r2SCAN run on Sn atom inserted into amorphous SiOCN containing 11% H, averaged over the lowest-energy site in each cell (remark: not checked against measurements; the glass is a bond-switching model) finished: transition level above valence band (+2/0) = 1.32 eV
DD-PBE0 on HSE06 geometries run on wurtzite AlN in P63mc, Zn on Al's site next to Zn on Al's site, charge 0, spin 1, about Cs symmetry, nucleus: Zn with 4 N at 1.94 to 2.30 Å, part of the defect, 1.98 Å from the atom with the most spin (remark: sensitive to the k-mesh) finished: quadrupole coupling eQVzz/h of ⁶⁷Zn = 59.4 MHz, net spin on the atom (in its Voronoi cell) = 0.049 electrons